Computed values

With DFT-LDA, we obtain for a (112̄0)-oriented surface of rhombohedral Si₅CGe₄ (space group R3m, no. 160) (7.5 Å thin film) a density of states within about 0.2 eV of the Fermi level of 0.252 states/eV per atom. With GGA-PBE, we obtain for a (010) slab of titanium monosilicide (thickness ≈ 10 Å, Zr substituted for the outermost Ti) a density of states within about 0.2 eV of the Fermi level of 0.663 states/eV per atom. With PBE+D3(BJ), we obtain for a two-dimensional crystal of trigonal VSeTe (space group P3̄m1, no. 164) (2-layer) (remark: doubtful) a density of states within about 0.2 eV of the Fermi level of 0.282 states/eV per atom and a spin polarisation near the Fermi level of -34.47 %. With GGA-PBEsol, we obtain for the (001) surface of α-MoSi2 (space group I4/mmm) (3.9 Å film) a density of states within about 0.2 eV of the Fermi level of 1.135 states/eV per atom.